gallium mononitride, Va(Ga)–Sn(Ga), charge +1, spin 3/2, about Cs symmetry by DFT-HSE06 (remark: the ground state is unsure) -> spin population summed over all Ga atoms -0.03 electrons, spin population summed over all N atoms 3.03 electrons, spin population summed over all Sn atoms 0.00 electrons